Simulation summary

r2SCAN meta-GGA gives Mg$_{2}$PtSi (space group #194) a percentage lattice strain Δa/a at 1% volume dilatation of 0.24 and a percent expansion of the c axis for 1% volume expansion of 0.52.